DFT results

Compound, Symmetry, System, Functional, Calculated band gap [eV]
orthorhombic C₇BrF₄N, Pna2₁, 1 GPa, r2SCAN+D3(BJ), 3.39